Simulation summary

| Formula | System | Functional | Remark | Energy separation from the monolayer WS$_2$ VBM up to the (+1/-1) transition level [eV] |
|---|---|---|---|---|
| N-decorated V_O near the interface between amorphous HfO$_2$ and monolayer WS$_2$ | 1.1 Å into the amorphous HfO2 from interface 1 | r2SCAN+rVV10 | one site in one model; the same calculation in HSE06 missed its lab check | 1.32 |